Simulation summary

Within rev-vdW-DF2, the Ru(cyclo[CH₂CHCHCHCHCH])(C₆H₆) surface species on (10-11)-oriented ruthenium is found to have a net Bader charge of the adsorbate of -0.64 e, a ΔΦ (after minus before adsorption) at one adsorbate per 1.59 nm² of -1.06 eV and a highest harmonic vibrational frequency of the adsorbate of 3068 cm⁻¹.

atomic H adsorbed on α-quartz SiO2(10-10) with 7.6 vicinal silanols per nm² (coverage 0.76 per nm²) was studied in r2SCAN+rVV10, where its net Bader charge of the adsorbate equals 0.01 e, its vacuum energy level shift on adsorption equals -0.01 eV and its absolute net spin population of the adsorbate from Hirshfeld analysis equals 0.87 Bohr magnetons.

CH₃C(CH)OH on the (211) surface of rhodium was studied in rev-vdW-DF2, where its net Bader charge of the adsorbate equals -0.08 e, its ΔΦ (after minus before adsorption) at one adsorbate per 1.07 nm² equals -0.45 eV and its highest harmonic vibrational frequency of the adsorbate equals 3250 cm⁻¹.

the cyclo-C(CHCH)CHCHCHCHCH adsorption structure on Mo(321) was studied in rev-vdW-DF2, where its net Bader charge of the adsorbate equals -1.80 e, its ΔΦ (after minus before adsorption) at one adsorbate per 1.11 nm² equals -0.55 eV and its highest harmonic vibrational frequency of the adsorbate equals 3074 cm⁻¹.

additional Cl adatom on Ir(111) already carrying 7.8 Cl atoms/nm² (1.03 nm² cell) was studied in rev-vdW-DF2 (remark: the search may have missed a lower arrangement of the layer), where its net Bader charge of the adsorbate equals -0.31 e, its ΔΦ_ads equals 0.02 eV and its highest harmonic vibrational frequency of the adsorbate equals 247 cm⁻¹.

Within r2SCAN+rVV10, SiH4 adsorbed on bare Si(100), with buckled dimers (p(2×2)) (coverage 0.85 per nm², intact) (remark: at best metastable, as a reacted form is lower in r2SCAN+rVV10) is found to have a net Bader charge of the adsorbate of -0.02 e and a vacuum energy level shift on adsorption of -0.40 eV.